beta-IrSn4, at the r2SCAN equilibrium geometry by HSE06 + Boltzmann transport with a constant relaxation time (remark: the same calculation in r2SCAN missed its lab check on Hall coefficients for a constant mean free path) -> ordinary weak-field Hall coefficient at 295 K (negative if electron-like) (field along a) 5.83 ×10⁻¹⁰ m³/C, ordinary weak-field Hall coefficient at 295 K (negative if electron-like) (field along c) 7.15 ×10⁻¹⁰ m³/C, ordinary weak-field Hall coefficient at 295 K (negative if electron-like) (averaged over directions) 6.27 ×10⁻¹⁰ m³/C
low-temperature covellite (CuS), structure optimized with r2SCAN, axes chosen so that c > b > a by HSE06 + Boltzmann transport with a constant mean free path (remark: the same calculation in r2SCAN missed its lab check; so anisotropic that a polycrystal's value can lie far from the mean) -> ordinary weak-field Hall coefficient at 295 K (negative if electron-like) (field along a) 3.74 ×10⁻¹⁰ m³/C, ordinary weak-field Hall coefficient at 295 K (negative if electron-like) (field along b) 4.00 ×10⁻¹⁰ m³/C, ordinary weak-field Hall coefficient at 295 K (negative if electron-like) (field along c) 6.55 ×10⁻¹⁰ m³/C, ordinary weak-field Hall coefficient at 295 K (negative if electron-like) (averaged over directions) 4.76 ×10⁻¹⁰ m³/C
1T'-MoTe2, r2SCAN-relaxed structure, b < a < c by r2SCAN + Boltzmann transport with a constant relaxation time (remark: this method missed its lab check on Hall coefficients for a constant mean free path; without dispersion, so weakly bound layers or chains may lie too far apart; so anisotropic that a polycrystal's value can lie far from the mean) -> ordinary weak-field Hall coefficient at 295 K (negative if electron-like) (averaged over directions) -95.6 ×10⁻¹⁰ m³/C
tetragonal Ca3 Hg2 in P4/mbm, at the r2SCAN equilibrium geometry by r2SCAN + Boltzmann transport with a constant relaxation time (remark: this method missed its lab check on Hall coefficients for a constant mean free path) -> ordinary weak-field Hall coefficient at 295 K (negative if electron-like) (field along a) -0.148 ×10⁻¹⁰ m³/C, ordinary weak-field Hall coefficient at 295 K (negative if electron-like) (field along c) 5.67 ×10⁻¹⁰ m³/C, ordinary weak-field Hall coefficient at 295 K (negative if electron-like) (averaged over directions) 1.79 ×10⁻¹⁰ m³/C
hexagonal Pt2 Si3 in P6_3/mmc, at the r2SCAN equilibrium geometry by HSE06 + Boltzmann transport with a constant relaxation time (remark: the same calculation in r2SCAN missed its lab check on Hall coefficients for a constant mean free path) -> ordinary weak-field Hall coefficient at 295 K (negative if electron-like) (field along a) 3.52 ×10⁻¹⁰ m³/C, ordinary weak-field Hall coefficient at 295 K (negative if electron-like) (field along c) 1.27 ×10⁻¹⁰ m³/C, ordinary weak-field Hall coefficient at 295 K (negative if electron-like) (averaged over directions) 2.77 ×10⁻¹⁰ m³/C
TiCu4 in Pnma, r2SCAN structure, axes b < a < c by HSE06 + Boltzmann transport with a constant relaxation time (remark: the same calculation in r2SCAN missed its lab check on Hall coefficients for a constant mean free path; a component's sign depends on the scattering that is assumed) -> ordinary weak-field Hall coefficient at 295 K (negative if electron-like) (field along a) -4.93 ×10⁻¹⁰ m³/C, ordinary weak-field Hall coefficient at 295 K (negative if electron-like) (field along b) -0.517 ×10⁻¹⁰ m³/C, ordinary weak-field Hall coefficient at 295 K (negative if electron-like) (field along c) -2.67 ×10⁻¹⁰ m³/C, ordinary weak-field Hall coefficient at 295 K (negative if electron-like) (averaged over directions) -2.71 ×10⁻¹⁰ m³/C
B2 PdAl in Pm-3m, r2SCAN structure by HSE06 + Boltzmann transport with a constant relaxation time (remark: the same calculation in r2SCAN missed its lab check on Hall coefficients for a constant mean free path) -> ordinary weak-field Hall coefficient at 295 K (negative if electron-like) 0.448 ×10⁻¹⁰ m³/C
Ba2Cd3Bi4 in Cmce, r2SCAN structure, axes a < c < b by LAK + Boltzmann transport with a constant relaxation time (remark: the same calculation in r2SCAN missed its lab check on Hall coefficients for a constant mean free path; without dispersion, so weakly bound layers or chains may lie too far apart; the mean Hall coefficient's sign depends on the scattering that is assumed; may not be converged; so anisotropic that a polycrystal's value can lie far from the mean) -> ordinary weak-field Hall coefficient at 295 K (negative if electron-like) (field along a) -22.9 ×10⁻¹⁰ m³/C, ordinary weak-field Hall coefficient at 295 K (negative if electron-like) (field along b) -0.846 ×10⁻¹⁰ m³/C, ordinary weak-field Hall coefficient at 295 K (negative if electron-like) (field along c) -5.48 ×10⁻¹⁰ m³/C, ordinary weak-field Hall coefficient at 295 K (negative if electron-like) (averaged over directions) -9.74 ×10⁻¹⁰ m³/C
TiRuGe in Ima2, r2SCAN structure, axes c < a < b by LAK + Boltzmann transport with a constant relaxation time (remark: the same calculation in r2SCAN missed its lab check on Hall coefficients for a constant mean free path; so anisotropic that a polycrystal's value can lie far from the mean) -> ordinary weak-field Hall coefficient at 295 K (negative if electron-like) (field along a) -11.1 ×10⁻¹⁰ m³/C, ordinary weak-field Hall coefficient at 295 K (negative if electron-like) (field along b) 9.93 ×10⁻¹⁰ m³/C, ordinary weak-field Hall coefficient at 295 K (negative if electron-like) (field along c) -5.56 ×10⁻¹⁰ m³/C, ordinary weak-field Hall coefficient at 295 K (negative if electron-like) (averaged over directions) -2.26 ×10⁻¹⁰ m³/C
cubic Ca1 Pb3 in Pm-3m by RPBE + Boltzmann transport with electron-phonon scattering (remark: the same calculation in r2SCAN missed its lab check on Hall coefficients for a constant mean free path; the lattice has imaginary phonons at 295 K in one or more functionals; may not be converged; the phonons aren't converged) -> ordinary weak-field Hall coefficient at 295 K (negative if electron-like) -8.41 ×10⁻¹⁰ m³/C, phonon-limited Hall mobility at 295 K 29 cm²/(V s)
Ta2CrB2 in P4/mbm, r2SCAN structure by PBEsol + Boltzmann transport with a constant relaxation time (remark: the same calculation in r2SCAN missed its lab check on Hall coefficients for a constant mean free path; a component's sign depends on the scattering that is assumed) -> ordinary weak-field Hall coefficient at 295 K (negative if electron-like) (field along a) -6.31 ×10⁻¹⁰ m³/C, ordinary weak-field Hall coefficient at 295 K (negative if electron-like) (field along c) -18.3 ×10⁻¹⁰ m³/C, ordinary weak-field Hall coefficient at 295 K (negative if electron-like) (averaged over directions) -10.3 ×10⁻¹⁰ m³/C
monoclinic As1 Pd5 in C2/m, structure optimized with r2SCAN, axes chosen so that c > b > a by LAK + Boltzmann transport with a constant relaxation time (remark: the same calculation in r2SCAN missed its lab check on Hall coefficients for a constant mean free path) -> ordinary weak-field Hall coefficient at 295 K (negative if electron-like) (averaged over directions) -1.06 ×10⁻¹⁰ m³/C
tetragonal Au2 Si2 Sr1 in I4/mmm, at the r2SCAN equilibrium geometry by LAK + Boltzmann transport with a constant relaxation time (remark: the same calculation in r2SCAN missed its lab check on Hall coefficients for a constant mean free path) -> ordinary weak-field Hall coefficient at 295 K (negative if electron-like) (field along a) 0.178 ×10⁻¹⁰ m³/C, ordinary weak-field Hall coefficient at 295 K (negative if electron-like) (field along c) -0.580 ×10⁻¹⁰ m³/C, ordinary weak-field Hall coefficient at 295 K (negative if electron-like) (averaged over directions) -0.075 ×10⁻¹⁰ m³/C
CsCl-type RuGa by PBEsol + Boltzmann transport with electron-phonon scattering (remark: the same calculation in r2SCAN missed its lab check on Hall coefficients for a constant mean free path) -> ordinary weak-field Hall coefficient at 295 K (negative if electron-like) 1.49 ×10⁻¹⁰ m³/C, phonon-limited Hall mobility at 295 K 14 cm²/(V s)
SrHg in Pm-3m, r2SCAN structure by r2SCAN with spin–orbit coupling + Boltzmann transport with a constant relaxation time (remark: the same calculation in r2SCAN missed its lab check on Hall coefficients for a constant mean free path) -> ordinary weak-field Hall coefficient at 295 K (negative if electron-like) 0.181 ×10⁻¹⁰ m³/C
φ-AgIn2, at the r2SCAN equilibrium geometry by PBEsol + Boltzmann transport with a constant mean free path (remark: the same calculation in r2SCAN missed its lab check; the mean Hall coefficient's sign depends on the scattering that is assumed) -> ordinary weak-field Hall coefficient at 295 K (negative if electron-like) (field along a) 0.606 ×10⁻¹⁰ m³/C, ordinary weak-field Hall coefficient at 295 K (negative if electron-like) (field along c) -0.604 ×10⁻¹⁰ m³/C, ordinary weak-field Hall coefficient at 295 K (negative if electron-like) (averaged over directions) 0.203 ×10⁻¹⁰ m³/C
Au2Al in Pnma, r2SCAN structure, axes b < a < c by HSE06 + Boltzmann transport with a constant mean free path (remark: the same calculation in r2SCAN missed its lab check) -> ordinary weak-field Hall coefficient at 295 K (negative if electron-like) (field along a) 2.24 ×10⁻¹⁰ m³/C, ordinary weak-field Hall coefficient at 295 K (negative if electron-like) (field along b) 0.793 ×10⁻¹⁰ m³/C, ordinary weak-field Hall coefficient at 295 K (negative if electron-like) (field along c) 4.76 ×10⁻¹⁰ m³/C, ordinary weak-field Hall coefficient at 295 K (negative if electron-like) (averaged over directions) 2.60 ×10⁻¹⁰ m³/C
rhombohedral Au2 Sr3 in R-3, at the r2SCAN equilibrium geometry by HSE06 + Boltzmann transport with a constant relaxation time (remark: the same calculation in r2SCAN missed its lab check on Hall coefficients for a constant mean free path; the mean Hall coefficient's sign depends on the scattering that is assumed) -> ordinary weak-field Hall coefficient at 295 K (negative if electron-like) (field along a) -2.55 ×10⁻¹⁰ m³/C, ordinary weak-field Hall coefficient at 295 K (negative if electron-like) (field along c) 1.76 ×10⁻¹⁰ m³/C, ordinary weak-field Hall coefficient at 295 K (negative if electron-like) (averaged over directions) -1.12 ×10⁻¹⁰ m³/C
orthorhombic Pt3 Sc2 Si2 in Pbam, crystal structure from r2SCAN, cell edges c, a, b in order of increasing length by PBEsol + Boltzmann transport with a constant mean free path (remark: the same calculation in r2SCAN missed its lab check; the mean Hall coefficient's sign depends on the scattering that is assumed; so anisotropic that a polycrystal's value can lie far from the mean) -> ordinary weak-field Hall coefficient at 295 K (negative if electron-like) (field along a) 19.6 ×10⁻¹⁰ m³/C, ordinary weak-field Hall coefficient at 295 K (negative if electron-like) (field along b) -18.9 ×10⁻¹⁰ m³/C, ordinary weak-field Hall coefficient at 295 K (negative if electron-like) (field along c) -16.3 ×10⁻¹⁰ m³/C, ordinary weak-field Hall coefficient at 295 K (negative if electron-like) (averaged over directions) -5.18 ×10⁻¹⁰ m³/C
orthorhombic La3 Ni3 Zn1 in Cmcm, structure optimized with r2SCAN, axes chosen so that c > b > a by r2SCAN + Boltzmann transport with a constant relaxation time (remark: this method missed its lab check on Hall coefficients for a constant mean free path; a component's sign depends on the scattering that is assumed) -> ordinary weak-field Hall coefficient at 295 K (negative if electron-like) (field along a) -4.68 ×10⁻¹⁰ m³/C, ordinary weak-field Hall coefficient at 295 K (negative if electron-like) (field along b) -0.964 ×10⁻¹⁰ m³/C, ordinary weak-field Hall coefficient at 295 K (negative if electron-like) (field along c) -2.81 ×10⁻¹⁰ m³/C, ordinary weak-field Hall coefficient at 295 K (negative if electron-like) (averaged over directions) -2.82 ×10⁻¹⁰ m³/C
orthorhombic Bi3 Ni1 in Pnma, r2SCAN-relaxed structure, b < a < c by PBEsol + Boltzmann transport with a constant relaxation time (remark: the same calculation in r2SCAN missed its lab check on Hall coefficients for a constant mean free path; without dispersion, so weakly bound layers or chains may lie too far apart; a component's sign depends on the scattering that is assumed; so anisotropic that a polycrystal's value can lie far from the mean) -> ordinary weak-field Hall coefficient at 295 K (negative if electron-like) (field along a) 2.47 ×10⁻¹⁰ m³/C, ordinary weak-field Hall coefficient at 295 K (negative if electron-like) (field along b) -3.61 ×10⁻¹⁰ m³/C, ordinary weak-field Hall coefficient at 295 K (negative if electron-like) (field along c) 2.52 ×10⁻¹⁰ m³/C, ordinary weak-field Hall coefficient at 295 K (negative if electron-like) (averaged over directions) 0.457 ×10⁻¹⁰ m³/C
orthorhombic Al1 Pt1 Y1 in Pnma, r2SCAN-relaxed structure, b < a < c by LAK + Boltzmann transport with a constant mean free path (remark: the same calculation in r2SCAN missed its lab check; the mean Hall coefficient's sign depends on the scattering that is assumed) -> ordinary weak-field Hall coefficient at 295 K (negative if electron-like) (field along a) -1.35 ×10⁻¹⁰ m³/C, ordinary weak-field Hall coefficient at 295 K (negative if electron-like) (field along b) -4.54 ×10⁻¹⁰ m³/C, ordinary weak-field Hall coefficient at 295 K (negative if electron-like) (field along c) 2.71 ×10⁻¹⁰ m³/C, ordinary weak-field Hall coefficient at 295 K (negative if electron-like) (averaged over directions) -1.06 ×10⁻¹⁰ m³/C
monoclinic C4 Rh1 Sc3 in C2/m, crystal structure from r2SCAN, cell edges c, a, b in order of increasing length by r2SCAN with spin–orbit coupling + Boltzmann transport with a constant mean free path (remark: the same calculation in r2SCAN missed its lab check; so anisotropic that a polycrystal's value can lie far from the mean) -> ordinary weak-field Hall coefficient at 295 K (negative if electron-like) (averaged over directions) 13.0 ×10⁻¹⁰ m³/C
orthorhombic In1 Li2 in Cmcm, crystal structure from r2SCAN, cell edges c, a, b in order of increasing length by r2SCAN with spin–orbit coupling + Boltzmann transport with a constant mean free path (remark: the same calculation in r2SCAN missed its lab check) -> ordinary weak-field Hall coefficient at 295 K (negative if electron-like) (field along a) 3.01 ×10⁻¹⁰ m³/C, ordinary weak-field Hall coefficient at 295 K (negative if electron-like) (field along b) 1.88 ×10⁻¹⁰ m³/C, ordinary weak-field Hall coefficient at 295 K (negative if electron-like) (field along c) 2.41 ×10⁻¹⁰ m³/C, ordinary weak-field Hall coefficient at 295 K (negative if electron-like) (averaged over directions) 2.43 ×10⁻¹⁰ m³/C
monoclinic Li1 Sn1 in P2/m, r2SCAN-relaxed structure, b < a < c by r2SCAN with spin–orbit coupling + Boltzmann transport with a constant mean free path (remark: the same calculation in r2SCAN missed its lab check; so anisotropic that a polycrystal's value can lie far from the mean) -> ordinary weak-field Hall coefficient at 295 K (negative if electron-like) (averaged over directions) 0.884 ×10⁻¹⁰ m³/C
orthorhombic Lu1 Te3 in Cmcm, r2SCAN cell and atomic positions, with b > c > a by PBEsol + Boltzmann transport with a constant mean free path (remark: the same calculation in r2SCAN missed its lab check; without dispersion, so weakly bound layers or chains may lie too far apart; so anisotropic that a polycrystal's value can lie far from the mean; numerically unsure, as it hardly conducts in one direction) -> ordinary weak-field Hall coefficient at 295 K (negative if electron-like) (field along a) 1.63 ×10⁻¹⁰ m³/C, ordinary weak-field Hall coefficient at 295 K (negative if electron-like) (field along b) 0.382 ×10⁻¹⁰ m³/C, ordinary weak-field Hall coefficient at 295 K (negative if electron-like) (field along c) -10.4 ×10⁻¹⁰ m³/C, ordinary weak-field Hall coefficient at 295 K (negative if electron-like) (averaged over directions) -2.78 ×10⁻¹⁰ m³/C
Ta3AlC2 MAX phase, at the r2SCAN equilibrium geometry by HSE06 + Boltzmann transport with a constant mean free path (remark: the same calculation in r2SCAN missed its lab check; this method found a gap on its coarse mesh, which may be false) -> ordinary weak-field Hall coefficient at 295 K (negative if electron-like) (field along a) 8.64 ×10⁻¹⁰ m³/C, ordinary weak-field Hall coefficient at 295 K (negative if electron-like) (field along c) -65.3 ×10⁻¹⁰ m³/C, ordinary weak-field Hall coefficient at 295 K (negative if electron-like) (averaged over directions) -16.0 ×10⁻¹⁰ m³/C
orthorhombic Na1 Tl1 in Cmcm, r2SCAN-relaxed structure, c < b < a by PBEsol + Boltzmann transport with a constant mean free path (remark: the same calculation in r2SCAN missed its lab check; a component's sign depends on the scattering that is assumed; so anisotropic that a polycrystal's value can lie far from the mean) -> ordinary weak-field Hall coefficient at 295 K (negative if electron-like) (field along a) 0.960 ×10⁻¹⁰ m³/C, ordinary weak-field Hall coefficient at 295 K (negative if electron-like) (field along b) -5.51 ×10⁻¹⁰ m³/C, ordinary weak-field Hall coefficient at 295 K (negative if electron-like) (field along c) 0.956 ×10⁻¹⁰ m³/C, ordinary weak-field Hall coefficient at 295 K (negative if electron-like) (averaged over directions) -1.20 ×10⁻¹⁰ m³/C
monoclinic Ba1 Zn2 in C2/c, r2SCAN-relaxed structure, c < b < a by HSE06 + Boltzmann transport with a constant mean free path (remark: the same calculation in r2SCAN missed its lab check; in the main functional it relaxed into a higher symmetry; the mean Hall coefficient's sign depends on the scattering that is assumed) -> ordinary weak-field Hall coefficient at 295 K (negative if electron-like) (averaged over directions) -4.92 ×10⁻¹⁰ m³/C
NaHg in Cmcm, r2SCAN structure, axes c < a < b by r2SCAN + Boltzmann transport with a constant relaxation time (remark: this method missed its lab check on Hall coefficients for a constant mean free path; so anisotropic that a polycrystal's value can lie far from the mean) -> ordinary weak-field Hall coefficient at 295 K (negative if electron-like) (field along a) -2.08 ×10⁻¹⁰ m³/C, ordinary weak-field Hall coefficient at 295 K (negative if electron-like) (field along b) -2.63 ×10⁻¹⁰ m³/C, ordinary weak-field Hall coefficient at 295 K (negative if electron-like) (field along c) -2.21 ×10⁻¹⁰ m³/C, ordinary weak-field Hall coefficient at 295 K (negative if electron-like) (averaged over directions) -2.31 ×10⁻¹⁰ m³/C
Cu3Au-type TaIr3, at the r2SCAN equilibrium geometry by PBEsol + Boltzmann transport with a constant relaxation time (remark: the same calculation in r2SCAN missed its lab check on Hall coefficients for a constant mean free path) -> ordinary weak-field Hall coefficient at 295 K (negative if electron-like) 2.63 ×10⁻¹⁰ m³/C
tetragonal Au4 In2 K1 in I4/mcm, at the r2SCAN equilibrium geometry by HSE06 + Boltzmann transport with a constant relaxation time (remark: the same calculation in r2SCAN missed its lab check on Hall coefficients for a constant mean free path; so anisotropic that a polycrystal's value can lie far from the mean) -> ordinary weak-field Hall coefficient at 295 K (negative if electron-like) (field along a) -1.36 ×10⁻¹⁰ m³/C, ordinary weak-field Hall coefficient at 295 K (negative if electron-like) (field along c) 8.00 ×10⁻¹⁰ m³/C, ordinary weak-field Hall coefficient at 295 K (negative if electron-like) (averaged over directions) 1.76 ×10⁻¹⁰ m³/C